Simulation summary

## (CH3)3CNH2 adsorbed on Rh(111) precovered with 1.9 acac per nm², 1.57 nm² cell, acac: acetylacetonate
RPBE//rev-vdW-DF2 results
remark: the same calculation in rev-vdW-DF2 missed its lab check on clean surfaces
E_ads (negative if bound): 0.14 eV

## reaction Hf(N(CH3)2)3(NH3)* → Hf(N(CH3)2)2(NH3)* + N(CH3)2* on Hf/N-terminated HfN(100)
optB88-vdW//rev-vdW-DF2 results
remark: the same calculation in rev-vdW-DF2 missed its lab check
activation energy from the adsorbed reactant: 0.60 eV